First-principles data

## baddeleyite (zirconium dioxide), Co dopant on a Zr site, net spin 4 μB at charge -1 and 3 μB at charge -2
DD-r2SCAN results
remark: such values missed their lab check
reorganisation energy λ for q = -1, starting at the q = -2 equilibrium geometry: 0.99 eV
electron–phonon coupling strength (Huang–Rhys factor) in charge state -1, from the geometry of charge state -2: 20
effective phonon energy ħΩ in charge state -1, along the -1/-2 configuration coordinate: 42 meV
reorganisation energy λ for q = -2, starting at the q = -1 equilibrium geometry: 1.06 eV
electron–phonon coupling strength (Huang–Rhys factor) in charge state -2, from the geometry of charge state -1: 23
effective phonon energy ħΩ in charge state -2, along the -1/-2 configuration coordinate: 39 meV

## a-SiO₂ surface at a coverage of 4.1 Si-CH₃ nm⁻², etch step (*O)2Si(CH3)2 + HF(g) → (*O)SiF(CH3)2 + *OH (HF breaking the Si-O back bond), at the Si that starts bonded to O at 1.64, O at 1.65, C at 1.84 and C at 1.85 Å, whose 1.65 Å bond breaks, 1.45 nm² cell
RPBE//r2SCAN+rVV10 results
remark: not checked against measurements; one patch of a glass that a learned potential made; one site of one small amorphous model
binding energy of the reactant to the surface (negative if bound): -0.18 eV
product energy relative to the separated reactants at the best site found: -1.55 eV

## wurtzite GaN with 8.33% Sc on the cation sublattice, (0001) film at -2% biaxial strain, one quasi-random Ga44Sc4N48 cell, single domain
r2SCAN+rVV10 results
remark: not checked against measurements
piezoelectric stress constant e33: 0.66 C/m2
piezoelectric stress constant e31: -0.63 C/m2
piezoelectric stress constant e15: -0.42 C/m2
piezoelectric stress constant e31,f of a clamped thin film: -0.82 C/m2

## O vacancy plus added NH near the interface between amorphous HfO₂ and the amorphous In₂O₃ beneath it, 2.0 Å into the amorphous HfO2 from interface 1
HSE06 hybrid DFT results
remark: one site in one model; the passivant doesn't stay bonded at the defect; includes a wider rearrangement of the stack; this method missed its lab check
Fermi level above the amorphous In₂O₃ VBM at which charge states +4 and +2 have equal formation energy: 1.83 eV
Fermi level above the amorphous In₂O₃ VBM at which charge states +2 and 0 have equal formation energy: 1.86 eV

## wurtzite GaN with 33.3% La on the cation sublattice, (0001) film at +1% biaxial strain, one quasi-random Ga32La16N48 cell, single domain
r2SCAN+rVV10 results
remark: this method missed its lab check
clamped-film piezoelectric coefficient d33,f along the film normal: 6.24 pm/V

## monoclinic β polymorph of Ga₂O₃ (C2/m) with O-site H doping (site fraction 5.56%, dopant density 3.2×10²¹/cm³), periodic array of neutral dopants, site beside 3 Ga (1 of them tetrahedral), at the undoped r2SCAN lattice, site symmetry m
r2SCAN meta-GGA results
remark: not checked against measurements; another form is close in energy, and other methods may prefer it
lattice strain along a if the cell were freed: 0.549 %
lattice strain along b if the cell were freed: 0.222 %
lattice strain normal to a and b if the cell were freed: 0.590 %
dopant lattice expansion coefficient β = (Δa/a)/N: 1.43 Å³
computed ΔEg from dopant-induced strain only: -0.111 eV

## substitutional Cl at the O site in orthorhombic Hf₀.₅Zr₀.₅O₂ between TiN(111) electrodes with an excess of 5.6 O per nm², 1.5 Å from the electrode's outer plane at interface 1, at a site bonded to 2 Hf + 3 Ti, 6.3×10¹³ per cm²
LAK results
remark: one site in one model; not checked against measurements
E_f at the electrode's EF (Cl₂ and O₂ molecule references): 5.85 eV

## Ruddlesden-Popper form of Ca₃Ti₂O₇, (001) film at +2% biaxial strain, space group Cmc21
DD-PBE0 on r2SCAN+rVV10 geometries results
remark: not checked against measurements
computed E_gap: 4.3 eV

## chlorine loss from adsorbed SiH₃Cl (SiH₃Cl* → SiH₃* + Cl*) on the Ni/Si-terminated NiSi(010) slab with bulk axes b < a < c
harmonic transition-state theory on r2SCAN+rVV10//rev-vdW-DF2 results
remark: the same calculation in rev-vdW-DF2 missed its lab check on barriers
log10 of the forward rate constant in s⁻¹ at 200 °C: 10.6
log10 of the forward rate constant in s⁻¹ at 300 °C: 10.9
log10 of the forward rate constant in s⁻¹ at 400 °C: 11.2
log10 of the reactive sticking coefficient at 300 °C: 0.0

## C adatom on Ir(211)
rev-vdW-DF2 results
remark: this method missed its lab check
energy of formation from CH₄(g) and H₂(g): 1.27 eV

## (2×1)-reconstructed Si(100) surface with each dimer atom capped by a single Br, etch step (*Si)2(*SiBr)SiBr + H2O(g) → (*Si)2SiBr(OH) + *SiHBr (H2O breaking the Si-Si dimer bond), 1.18 nm² cell
r2SCAN+rVV10 results
remark: its k-points omit Γ, so the gap may be too wide
pre-reaction highest occupied energy level of the slab with respect to vacuum: -5.95 eV
E_LUMO (slab, before reaction, vs. vacuum): -4.47 eV

## tetragonal SrTiO3 [I4/mcm], vacancy of O next to a vacancy of Ti, charge -1, spin 1/2, on the O site with 4 Sr and 2 Ti at a mean 2.49 Å, about C1 symmetry, nucleus: Ti with 6 O at 1.85 to 2.08 Å, 3.94 Å from the atom with the most spin
r2SCAN on HSE06 geometries results
remark: this charge is never the stable one; some of the distortion may be the host's own; in a test radical the isotropic part was over 25% off the all-electron value
A_iso(⁴⁷Ti): 1.45 MHz
⁴⁷Ti anisotropic hyperfine coupling b (A∥ = a + 2b): -0.12 MHz